* Nb2 Ta1 Ti1 W4 (R-3m): MACE-MPA-0 (machine-learned potential) single-crystal elastic constant C44 103.1 GPa, Poisson's ratio (Voigt–Reuss–Hill average) 0.354, aggregate compressional wave velocity VP 4.995 km/s, vt (polycrystal) 2.372 km/s, ΘD (elastic) 309.8 K
* BiSF (P63mc): HSE06+D3(BJ) computed minimum vertical band gap 2.643 eV